Formula & Symmetry & Case & Method & Result & lab value \\
\hline
WTiO$_{4}$ & Cmmm, No. 65 & +1% biaxial strain in the (010) plane & r2SCAN meta-GGA & lattice parameter a 6.687 Å; b 6.824 Å; c 2.883 Å; crystallographic density D$_{x}$ 7.465 g/cm3; mean distance to the closest neighbouring atom 1.982 Å; distance from oxygen to the closest atom in its first coordination shell 1.970 Å & - \\
Pb$_{2}$OS & P$\bar{4}$m2, No. 115 & - & rVV10 & lattice parameter a 4.748 Å; c 4.194 Å; crystallographic density D$_{x}$ 8.122 g/cm3; mean distance to the closest neighbouring atom 2.675 Å & - \\
Cu$_{2}$CoMnO$_{4}$ & I$\bar{4}$m2, No. 119 & -0.5% biaxial strain in the (001) plane & DFT (PBEsol) & lattice parameter a 4.038 Å; c 9.160 Å; crystallographic density D$_{x}$ 6.781 g/cm3; mean distance to the closest neighbouring atom 1.978 Å; distance from cobalt to the closest atom in its first coordination shell 1.934 Å; longest Co bond length in the first coordination shell 2.043 Å & - \\
Ge$_{5}$S$_{2}$Se$_{3}$ & Immm, No. 71 & - & DFT (PBEsol) & lattice parameter a 3.864 Å; b 5.474 Å; c 19.33 Å; crystallographic density D$_{x}$ 5.396 g/cm3; mean distance to the closest neighbouring atom 2.711 Å; distance from sulfur to the closest atom in its first coordination shell 2.676 Å & - \\
Pd$_{2}$GeSi & Pmn2$_{1}$, No. 31 & +1% uniaxial strain along [010] & DFT (PBE) & lattice parameter a 3.447 Å; b 5.875 Å; c 6.265 Å; crystallographic density D$_{x}$ 8.208 g/cm3; mean distance to the closest neighbouring atom 2.502 Å; distance from silicon to the closest atom in its first coordination shell 2.457 Å & - \\
W$_{3}$MoO$_{12}$ & I4mm, No. 107 & at 6 GPa & r2SCAN meta-GGA & lattice parameter a 7.459 Å; c 7.800 Å; crystallographic density D$_{x}$ 6.425 g/cm3; mean distance to the closest neighbouring atom 1.813 Å; distance from tungsten to the closest atom in its first coordination shell 1.742 Å; longest W bond length in the first coordination shell 1.890 Å & - \\
MnBi & P63/mmc & - & DFT (PBEsol) & lattice parameter a 4.222 Å; c 5.640 Å; crystallographic density D$_{x}$ 10.07 g/cm3; mean distance to the closest neighbouring atom 2.816 Å & a = 4.287, c = 6.126 Å (NiAs type, 300 K), density 8.8 g/cm³ (hexagonal) \\
HfZrS$_{3}$Se & P3m1, No. 156 & +2.4% biaxial strain in the (0001) plane & PBE+D3(BJ) & lattice parameter a 3.730 Å; c 11.53 Å; crystallographic density D$_{x}$ 5.318 g/cm3; mean distance to the closest neighbouring atom 2.586 Å; distance from selenium to the closest atom in its first coordination shell 2.701 Å; longest Se bond length in the first coordination shell 2.701 Å & - \\